We ran r2SCAN+rVV10 on PtSe2 (R-3m) (remark: may be too low, without LO-TO splitting) and found that its highest phonon frequency is 235 cm-1.